Simulation summary

Task: estimate the PBEsol on HSE06 geometries result for Mg on Zr's site next to Y on Zr's site in monoclinic ZrO2 (space group P21/c) (charge 0, spin 1/2, about C1 symmetry, nucleus: Zr with 7 O at 2.06 to 2.32 Å, 2.32 Å from the atom with the most spin) (remark: the isotropic part lacks core polarization).
Answer: axial ⁹¹Zr hyperfine coupling b (A∥ = a + 2b) -0.54 MHz

Q: What does HSE give for Sc on Hf's site next to Ta on Hf's site in HfZrO4 (space group Pc) (polar orthorhombic phase, Hf and Zr in alternate (001) planes, charge +1, spin 1/2, about C1 symmetry, nucleus: Zr with 7 O at 2.02 to 2.27 Å, 2.27 Å from the atom with the most spin) (remark: the isotropic part lacks core polarization)?
A: The axial ⁹¹Zr hyperfine coupling b (A∥ = a + 2b) is 0.35 MHz.